DFT results

[PET-OMat-S (machine-learned potential)] MgRuCoSi [F-43m], (110) surface, 6.2 Å film: γ_surf = 1.53 J m-2
[PET-OMat-S (machine-learned potential)] Fe₄Co₃ [I4/mmm, #139], (001) face, 9.8 Å film: γ_surf = 2.69 J m-2
[DFT-LDA] Sc2Co3Si [P63/mmc], (10-10) surface, 12.9 Å film (remark: doubtful: it includes the strain energy of another functional's geometry): γ_surf = 2.53 J m-2
[r²SCAN+SOC] Hf₂PdH₂ [I4/mmm, #139], (101) face, 12.2 Å film (remark: doubtful: it includes the strain energy of another functional's geometry): γ_surf = 1.98 J m-2
[HSE06 hybrid DFT] MnFe2Co3 [Cmmm], (100) surface, 8.3 Å film (remark: doubtful: it includes the strain energy of another functional's geometry): γ_surf = 1.96 J m-2
[r2SCAN meta-GGA] MgCo₃Al₂ [P4/mmm, #123], (110) face, 8.1 Å film (remark: doubtful: it includes the strain energy of another functional's geometry): γ_surf = 2.06 J m-2
[DFT (PBEsol)] Pd₆CuZn₂ [Fmmm, #69], (100) face, 8.0 Å film: γ_surf = 1.80 J m-2
[HSE06 hybrid DFT] FePd₂Ni₆ [C2/m, #12], (010) face, 7.1 Å film (remark: doubtful: it includes the strain energy of another functional's geometry): γ_surf = 1.58 J m-2